{"compound": "SrLaPt2P2", "space_group": "P-3m1, no. 164", "method": "r2SCAN", "remark": "metallic, and in good metals electrons carry most of the heat", "Wiedemann–Franz estimate of κe at T = 300 K [W/m·K]": 34, "bulk/shear modulus ratio": 2.20, "longitudinal elastic wave velocity (vl) [km/s]": 4.38, "shear sound velocity [km/s]": 2.33, "mean sound velocity vm [km/s]": 2.61, "Debye characteristic temperature [K]": 279, "minimal lattice thermal conductivity (k_min) [W/m·K]": 0.65}
{"compound": "SrRh2B2", "space_group": "Fddd", "method": "r2SCAN", "remark": "metallic, and in good metals electrons carry most of the heat", "Wiedemann–Franz estimate of κe at T = 300 K [W/m·K]": 20, "bulk/shear modulus ratio": 2.41, "longitudinal elastic wave velocity (vl) [km/s]": 5.83, "shear sound velocity [km/s]": 3.01, "mean sound velocity vm [km/s]": 3.37, "Debye characteristic temperature [K]": 406, "minimal lattice thermal conductivity (k_min) [W/m·K]": 1.1}
{"compound": "Cu7Ag", "space_group": "P4/mmm, no. 123", "method": "r2SCAN", "remark": "metallic, and in good metals electrons carry most of the heat", "Wiedemann–Franz estimate of κe at T = 300 K [W/m·K]": 340, "bulk/shear modulus ratio": 3.18, "longitudinal elastic wave velocity (vl) [km/s]": 4.79, "shear sound velocity [km/s]": 2.25, "mean sound velocity vm [km/s]": 2.54, "Debye characteristic temperature [K]": 328, "minimal lattice thermal conductivity (k_min) [W/m·K]": 0.97}
{"compound": "SmNiC2", "space_group": "Amm2, no. 38", "method": "r2SCAN", "remark": "metallic, and in good metals electrons carry most of the heat", "Wiedemann–Franz estimate of κe at T = 300 K [W/m·K]": 11, "bulk/shear modulus ratio": 1.62, "longitudinal elastic wave velocity (vl) [km/s]": 6.21, "shear sound velocity [km/s]": 3.61, "mean sound velocity vm [km/s]": 4.01, "Debye characteristic temperature [K]": 511, "minimal lattice thermal conductivity (k_min) [W/m·K]": 1.4}
{"compound": "LaCuP", "space_group": "P63/mmc", "method": "r2SCAN", "remark": "metallic, and in good metals electrons carry most of the heat", "Wiedemann–Franz estimate of κe at T = 300 K [W/m·K]": 13, "bulk/shear modulus ratio": 1.51, "longitudinal elastic wave velocity (vl) [km/s]": 5.46, "shear sound velocity [km/s]": 3.24, "mean sound velocity vm [km/s]": 3.58, "Debye characteristic temperature [K]": 393, "minimal lattice thermal conductivity (k_min) [W/m·K]": 0.90}
{"compound": "Y2AlSi2", "space_group": "Immm", "method": "r2SCAN", "remark": "metallic, and in good metals electrons carry most of the heat", "Wiedemann–Franz estimate of κe at T = 300 K [W/m·K]": 28, "bulk/shear modulus ratio": 1.45, "longitudinal elastic wave velocity (vl) [km/s]": 6.44, "shear sound velocity [km/s]": 3.86, "mean sound velocity vm [km/s]": 4.27, "Debye characteristic temperature [K]": 466, "minimal lattice thermal conductivity (k_min) [W/m·K]": 1.1}
{"compound": "CaZrSb", "space_group": "P4/nmm, no. 129", "method": "r²SCAN+rVV10", "remark": "metallic, and in good metals electrons carry most of the heat", "r²SCAN Wiedemann-Franz electronic thermal conductivity κel at 300 K [W/m·K]": 28, "bulk/shear modulus ratio": 1.69, "longitudinal elastic wave velocity (vl) [km/s]": 4.73, "shear sound velocity [km/s]": 2.72, "mean sound velocity vm [km/s]": 3.02, "Debye characteristic temperature [K]": 302, "minimal lattice thermal conductivity (k_min) [W/m·K]": 0.64}
{"compound": "LaCoGa3", "space_group": "I4mm, no. 107", "method": "r2SCAN", "remark": "metallic, and in good metals electrons carry most of the heat", "Wiedemann–Franz estimate of κe at T = 300 K [W/m·K]": 15, "bulk/shear modulus ratio": 1.76, "longitudinal elastic wave velocity (vl) [km/s]": 4.58, "shear sound velocity [km/s]": 2.60, "mean sound velocity vm [km/s]": 2.89, "Debye characteristic temperature [K]": 323, "minimal lattice thermal conductivity (k_min) [W/m·K]": 0.77}